1. LaNb2Al4 [I4/mmm]: TPSS density of states within about 0.2 eV of the Fermi level 0.827 states/eV per atom
2. TiAl4 [I4/mmm]: SCAN density of states within about 0.2 eV of the Fermi level 0.465 states/eV per atom
3. tetragonal YRh2B2C [I4/mmm]: GGA-PBEsol density of states within about 0.2 eV of the Fermi level 0.340 states/eV per atom, Drude plasma energy (mean over directions) 4.671 eV, Drude plasma energy (in the basal plane) 4.743 eV, Drude plasma energy (along c) 4.524 eV, resistivity times mean free path, ρλ (mean over directions) 12.92 10⁻¹⁶ Ω m², resistivity times mean free path, ρλ (in the basal plane) 12.50 10⁻¹⁶ Ω m²
4. tetragonal Zr2Ge [P4/nmm]: LDA density of states within about 0.2 eV of the Fermi level 0.570 states/eV per atom, shear modulus (Hill average) 65.03 GPa, Young's modulus (Hill average) 167.6 GPa, elastic constant C11 178.3 GPa, elastic constant C12 127.9 GPa, elastic constant C13 72.03 GPa